Computed values

1. MnCo$_{5}$Pt$_{2}$ (I4/mmm): AM05 (remark: doubtful: it includes the strain energy of another functional's geometry) heat of formation -0.01 eV per atom
2. BaLaPd2 (P4/mmm): DFT (PBEsol) mean atomic volume 25.7 Å³ per atom
3. InAl$_{3}$P$_{2}$Sb$_{2}$ (Cmm2): DFT (PBEsol) electron band mass 0.18 mₑ
4. CoSi$_{2}$ (I4/mcm), at p = 4.5 GPa: HSE06 hybrid DFT (remark: without LO-TO splitting) top zone-centre optical mode 462 1/cm
5. LaAlSeS (Pm): RPA@r2SCAN energy of mixing ΔE$_{mix}$ (reference states: LaAlSe$_{2}$ and LaAlS$_{2}$, both in space group Pm) 32.29 meV/atom
6. NbMoSi (Fmmm): DFT (PBEsol) electrical resistivity at 300 K 40.0 μΩ cm
7. Be$_{5}$Hf (P6/mmm): r2SCAN meta-GGA lattice parameter a 4.518 Å, cell length c 3.436 Å, crystal density 6.111 g/cc, average nearest-neighbor distance 2.232 Å; vs measured: a = 4.534, c = 3.471 Å (CaZn5 type, X-ray diffraction), density 6.006 g/cm³ (X-ray density)
8. Zr$_{2}$HfN (Immm): r2SCAN meta-GGA mean atomic volume 18.1 Å³ per atom
9. In2S (Cmcm): DFT (PBEsol) (remark: without LO-TO splitting) top zone-centre optical mode 160 1/cm
10. YPt$_{3}$P (P4mm): mBEEF heat of formation -1.13 eV per atom
11. CdInGaSe$_{2}$Te$_{2}$ (C2), at p = 2 GPa: r2SCAN meta-GGA maximum distance from Ga to its first-shell neighbors 2.602 Å, relative change in volume ΔV/V$_{0}$ -5.532 %
12. Ba2AgCuAs2 (P-6m2): AM05 heat of formation -0.75 eV per atom
13. Hf$_{8}$Al$_{3}$Pb (P422): DFT (PBEsol) mean atomic volume 20.5 Å³ per atom
14. Sn7S3Se4 (R3m): HSE06 hybrid DFT mean atomic volume 26.0 Å³ per atom
15. AuMnS$_{2}$ (R$\bar{3}$m): DFT (PBEsol) average DOS within approximately ±0.2 eV of the Fermi level 0.300 states/eV per atom, Fermi-surface average of v$_{F}$ 2.548 10⁵ m/s, spin polarization near E$_{F}$ -69.41 %, Hill shear modulus 43.02 GPa, VRH-averaged elastic modulus E 114.1 GPa, elastic constant C$_{11}$ 140.8 GPa
16. BaSiF$_{6}$ (Fm$\bar{3}$m), +1.5% equibiaxial strain in (001): HSE06 hybrid DFT calculated bandgap 8.91 eV